At the GGA-PBEsol level, hexagonal YSi2 shows a N(E) within ~0.2 eV of EF of 0.609 states/eV per atom, an avg. Fermi velocity vF of 6.677 10⁵ m/s and a m.p. of 1415 K. As measured, YSi2 (phase not stated) has a melting point of 1521 °C.
At the PBE+rVV10L level, WTiSe2Te2 (P-6m2, hexagonal) (+0.5% biaxial strain in the (0001) plane) (remark: doubtful: the average over energy may be far from the value at the Fermi level itself, and can even change the other way) shows a N(E) within ~0.2 eV of EF of 0.510 states/eV per atom.
At the DFT-LDA level, NiZnGa4 (C2/m, monoclinic) (-1.5% biaxial strain in the (001) plane) shows a N(E) within ~0.2 eV of EF of 0.318 states/eV per atom.
At the GGA-PBEsol level, NbZr2O6 (Immm, orthorhombic) (at 4 GPa) shows a N(E) within ~0.2 eV of EF of 0.609 states/eV per atom.
According to WC, Ir2Ni2SiGe (P3m1, trigonal) (at 2.5 GPa) has a N(E) within ~0.2 eV of EF of 0.599 states/eV per atom.
According to PBEsol+D3(BJ), MgCdSn2O4 (P3m1, trigonal) (on the lattice of MgCdZn2O4) has a N(E) within ~0.2 eV of EF of 0.144 states/eV per atom.
At the DFT-LDA level, PtWSe4 (P2/m, monoclinic) shows a N(E) within ~0.2 eV of EF of 0.543 states/eV per atom.
According to GGA-PBE, FeCo2Cu (P4/mmm, tetragonal) (on the lattice of FeCo2Pd) has a N(E) within ~0.2 eV of EF of 0.770 states/eV per atom, an avg. Fermi velocity vF of 3.341 10⁵ m/s, a spin polarization P close to the Fermi level of -55.73 % and a largest on-site spin moment of 2.783 μ_B.